Simulation summary

r²SCAN shifted to the HSE06 gap gives monoclinic PaRb2F7 (space group #15) a direct absorption onset at α = 1 μm⁻¹ of 6.46 eV, a theoretical energy difference ΔE (absorption onset minus band gap) of 0.06 eV, a direct absorption onset at α = 10 μm⁻¹ of 6.65 eV, an α_dir(589 nm) of 0.00 per μm and an ideal solar cell efficiency for a 0.5 μm thick absorber with direct absorption only of 0.0 %.